WGe2 (space group I4/mmm), point defect Bi_W, 1 in every 9 substituted | WC | density of states N(E) averaged over approximately EF ± 0.4 eV: 0.306 states/eV per atom